DFT results

Within PET-OMat-S (machine-learned potential), V5Ir [Cmmm] is found to have a V/N of 13.5 Å^3/atom.

Within r²SCAN, Tl2Cu2ZrSe4 [C2/m] is found to have a V/N of 23.6 Å^3/atom.